DFT results

When iridium at an interstitial site in m-HfO2 (M_tot = 1 μ_B at q = 0, M_tot = 0 μ_B at q = -1, metastable state at q = -1) is calculated with HISS (remark: one charge is never the lowest (negative U); the host also self-traps holes; such values missed their lab check), the vertical emission energy for radiative capture of a hole by the defect in charge state -1 is 3.39 eV and the vertical optical ionization energy, hole to the valence band, initial charge state 0 is 6.28 eV.

We ran DFT-r2SCAN on Be on C's site in 4H-SiC (P63mc) (on the quasi-cubic site of C, net spin 1 μB at charge +3 and 0 μB at charge +2) (remark: it has rearranged away from the named sites; a lower electronic state was found; such energies were too low in their lab check) and found that its photon energy of vertical emission on electron capture at charge +3, if radiative is 1.50 eV and its vertical optical ionization energy, hole to the valence band, initial charge state +3 is 1.11 eV.

When a molybdenum substitutional on zirconium in m-ZrO2 (total spin moment of 0 μB in the +2 charge state and 1 μB in the +1 charge state) is calculated with DFT-HSE06 (remark: the host also self-traps holes; such energies were too low in their lab check), the vertical emission energy for radiative capture of a hole by the defect in charge state +1 is 1.20 eV and the vertical optical ionization energy, hole to the valence band, initial charge state +2 is 3.09 eV.

We ran DD-r2SCAN on a germanium substitutional on nitrogen in w-AlN (total spin moment of 0 μB in the +5 charge state and 1 μB in the +4 charge state) (remark: one charge is never the lowest (negative U); an unsure charge correction; such values missed their lab check) and found that its photon energy of vertical emission on electron capture at charge +5, if radiative is 3.17 eV and its vertical optical ionization energy, hole to the valence band, initial charge state +5 is 3.47 eV.

We ran DFT-HSE06 on interstitial Ir in α-Al2O3 (R-3c) (net spin 1 μB at charge +2 and 0 μB at charge +1) (remark: such energies were too low in their lab check) and found that its photon energy of vertical emission on electron capture at charge +2, if radiative is 1.64 eV, its E_abs for electron photoemission to the conduction band from q = +1 (vertical) is 5.49 eV, its vertical emission energy for radiative capture of a hole by the defect in charge state +1 is 2.63 eV and its vertical optical ionization energy, hole to the valence band, initial charge state +2 is 6.48 eV.

We ran HISS on substitutional platinum in diamond cubic Si (total spin moment of 0 μB in the +2 charge state and 1 μB in the +1 charge state) (remark: such values missed their lab check) and found that its photon energy of vertical emission on electron capture at charge +2, if radiative is 1.17 eV and its vertical optical ionization energy, hole to the valence band, initial charge state +2 is 0.25 eV.

When a platinum substitutional on silicon in β-Si3N4 (total spin moment of 1 μB in the -1 charge state and 0 μB in the -2 charge state) is calculated with DFT-r2SCAN (remark: the spin is unsure; such energies were too low in their lab check), the photon energy of vertical emission on electron capture at charge -1, if radiative is 1.50 eV, the E_abs for electron photoemission to the conduction band from q = -2 (vertical) is 3.27 eV, the vertical emission energy for radiative capture of a hole by the defect in charge state -2 is 1.71 eV and the vertical optical ionization energy, hole to the valence band, initial charge state -1 is 3.49 eV.

When substitutional molybdenum in diamond (C) (total spin moment of 2 μB in the 0 charge state and 1 μB in the -1 charge state) is calculated with DFT-HSE06 (remark: such energies were too low in their lab check), the photon energy of vertical emission on electron capture at charge 0, if radiative is 1.23 eV, the E_abs for electron photoemission to the conduction band from q = -1 (vertical) is 1.29 eV, the vertical emission energy for radiative capture of a hole by the defect in charge state -1 is 4.01 eV and the vertical optical ionization energy, hole to the valence band, initial charge state 0 is 4.06 eV.

When Mg on Ga's site in beta-Ga2O3 (C2/m) (on the Ga site with 6 O neighbours at a mean 2.00 Å, net spin 1 μB at charge 0 and 0 μB at charge -1) is calculated with DFT-r2SCAN (remark: this level is far from its measurements; such energies were too low in their lab check), the photon energy of vertical emission on electron capture at charge 0, if radiative is 2.34 eV.

We ran DD-r2SCAN on a tellurium substitutional on oxygen in alpha-quartz SiO2 (P3_221) (M_tot = 2 μ_B at q = +2, M_tot = 1 μ_B at q = +1, metastable state at q = +1) (remark: such values missed their lab check) and found that its photon energy of vertical emission on electron capture at charge +2, if radiative is 5.52 eV, its E_abs for electron photoemission to the conduction band from q = +1 (vertical) is 7.61 eV, its vertical emission energy for radiative capture of a hole by the defect in charge state +1 is 2.97 eV and its vertical optical ionization energy, hole to the valence band, initial charge state +2 is 5.06 eV.

We ran DFT-HSE06 on interstitial Mo in wurtzite GaN (P63mc) (net spin 2 μB at charge +2 and 1 μB at charge +1) (remark: such energies were too low in their lab check) and found that its photon energy of vertical emission on electron capture at charge +2, if radiative is 0.13 eV, its E_abs for electron photoemission to the conduction band from q = +1 (vertical) is 1.45 eV, its vertical emission energy for radiative capture of a hole by the defect in charge state +1 is 1.77 eV and its vertical optical ionization energy, hole to the valence band, initial charge state +2 is 3.09 eV.

We ran DFT-HSE06 on a technetium substitutional on gallium in CuAu-I ordered InGaAs2 (total spin moment of 1 μB in the +1 charge state and 0 μB in the 0 charge state) (remark: such energies were too low in their lab check) and found that its photon energy of vertical emission on electron capture at charge +1, if radiative is 0.30 eV, its E_abs for electron photoemission to the conduction band from q = 0 (vertical) is 0.45 eV, its vertical emission energy for radiative capture of a hole by the defect in charge state 0 is 0.18 eV and its vertical optical ionization energy, hole to the valence band, initial charge state +1 is 0.33 eV.

When N on O's site in InGaZnO4 (P2/m) (with its cations ordered, on the O site with 2 Ga + 2 Zn neighbours at a mean 1.99 Å, net spin 2 μB at charge +1 and 1 μB at charge 0, in a metastable form at charge 0) is calculated with HISS (remark: one charge is never the lowest (negative U); such values missed their lab check), the photon energy of vertical emission on electron capture at charge +1, if radiative is 1.67 eV, the E_abs for electron photoemission to the conduction band from q = 0 (vertical) is 3.71 eV, the vertical emission energy for radiative capture of a hole by the defect in charge state 0 is 0.33 eV and the vertical optical ionization energy, hole to the valence band, initial charge state +1 is 2.38 eV.

When a gallium-vacancy complex in Ge-I (total spin moment of 0 μB in the -1 charge state and 1 μB in the -2 charge state) is calculated with HISS (remark: the spin is unsure; such values missed their lab check), the photon energy of vertical emission on electron capture at charge -1, if radiative is 0.47 eV, the E_abs for electron photoemission to the conduction band from q = -2 (vertical) is 0.63 eV, the vertical emission energy for radiative capture of a hole by the defect in charge state -2 is 0.43 eV and the vertical optical ionization energy, hole to the valence band, initial charge state -1 is 0.59 eV.

We ran HISS on a nickel substitutional on silicon in zincblende SiGe (ordered compound, not a random alloy, M_tot(q = +1) = 1 μB, M_tot(q = 0) = 2 μB) (remark: the same atoms are lower as another defect; the spin is unsure; such values missed their lab check) and found that its photon energy of vertical emission on electron capture at charge +1, if radiative is 1.15 eV and its vertical optical ionization energy, hole to the valence band, initial charge state +1 is 0.20 eV.